Simulation summary

Crystal; Symmetry; Case; Functional; Remark; Result
zinc-blende GeSi; -; potassium substitutional on silicon; HSE06; this charge state isn't settled; "minimum K–Ge interatomic distance in charge state -2 2.94 Å; potassium displacement from the lattice site in the -2 charge state 1.35 Å"
diamond-cubic Ge; Fd-3m; K on Ge's site; HSE06; -; "minimum K–Ge interatomic distance in charge state -1 2.78 Å; potassium displacement from the lattice site in the -1 charge state 1.46 Å; minimum K–Ge interatomic distance in charge state -2 2.78 Å; potassium displacement from the lattice site in the -2 charge state 1.44 Å; minimum K–Ge interatomic distance in charge state -3 2.85 Å; potassium displacement from the lattice site in the -3 charge state 1.39 Å"